Computed values

Compound; Space group; System; Method; Remark; ²⁷Al isotropic hyperfine coupling constant [MHz]; ²⁷Al anisotropic hyperfine constant b (A∥ = a + 2b) [MHz]
sapphire (Al₂O₃); -; substitutional Rh on the Al site (Rh_{Al}), charge -1, spin 1/2, about C1 symmetry, nucleus: Al with 6 O at 1.82 to 2.03 Å, 2.76 Å from the atom with the most spin; r2SCAN on HSE06 geometries; the isotropic part lacks core polarization; -4.70; 0.75
wurtzite AlN; P6₃mc; substitutional O on the N site next to substitutional Ca on the Al site (O_{N}–Ca_{Al}), charge +1, spin 1/2, about C1 symmetry, nucleus: Al with 4 N at 1.85 to 1.90 Å, 1.9 Å from the atom with the most spin; PBEsol on HSE06 geometries; the isotropic part lacks core polarization; -19.0; 0.43